Calculated properties

hexagonal Y-Rh-Ga compound YRh<sub>4</sub>Ga<sub>6</sub> in No. 187, Pt atom occupying a Rh lattice site (9-fold site), 1-in-12 replacement / r2SCAN+SOC / substitution energy -0.3 eV
tetragonal Sc-Rh-Au compound ScRhAu<sub>2</sub> in No. 139, (1 0 0) surface, film 3.9 angstroms in thickness / DFT (PBEsol) / surface energy 1.7 J/m2
monoclinic Pd<sub>7</sub>InSb<sub>2</sub>As<sub>2</sub> in No. 12, neutral missing Pd atom (6-fold site), 48-atom supercell / r2SCAN meta-GGA / density of states within about 0.4 eV of the Fermi level 0.333 states/eV per atom
trigonal La<sub>6</sub>Mn<sub>2</sub>InGaS<sub>14</sub> in No. 143 / r2SCAN meta-GGA (remark: not the ground state) / magnetic moment 0.4 μB/atom